DFT results

When TiWS2Te2 (P3m1, No. 156) is calculated with rVV10 (remark: without LO-TO splitting), the top zone-centre optical mode is 371 1/cm.

We ran r2SCAN on lithium zinc indium oxide (LiZn2InO4) (I-42m, No. 121) (remark: without LO-TO splitting) and found that its top zone-centre optical mode is 587 1/cm.

When MgMoO4 (Cmcm) is calculated with r2SCAN (remark: without LO-TO splitting), the top zone-centre optical mode is 966 1/cm.

We ran EAM (force field) on TaW5 (Cmmm) (-1.2% uniaxial strain along [001]) (remark: without LO-TO splitting) and found that its top zone-centre optical mode is 232 1/cm.